Simulation summary

Within HSE06, the (110) surface of Heusler GdAu2In (4.9 Å slab) is found to have a computed band gap of 0.00 eV.
Fe at the Si position in Cu2HgSiS2Se2 (Fmm2) (site fraction 1/4) was studied in r²SCAN+rVV10, where its computed gap between filled and empty levels equals 0.000 eV.
Within r²SCAN+rVV10, O substituting for S in Sb4SSeTe4 (R3m) (1 in 4) is found to have a computed gap between filled and empty levels of 0.166 eV.
Within PET-OMat-S (machine-learned potential), S at the P position (9-fold site) in CrNiP (P-62m) (site fraction 1/9) is found to have a substitution energy of 1.00 eV.
Sn at the Co position in Co3Si (P63/mmc) (site fraction 1/18) was studied in LDA (remark: doubtful: it includes the strain energy of another functional's geometry), where its substitution energy equals 2.02 eV.
Within r2SCAN, Zr3Ti3CoSeS (P-6) is found to have a transverse speed of sound in a polycrystal of 3.539 km/s and an elastic Debye temperature of 458.0 K.
Within optB88-vdW, Rh at the Ta position in Ta2O5 (Cmmm) (site fraction 1/12) is found to have a net spin moment of the cell of 2 μB and a largest spin moment on one atom of 0.830 μB.
The (100) surface of MgCdS2 (P-4m2) (14.2 Å film) was studied in r²SCAN+D4, where its electron affinity equals 3.74 eV.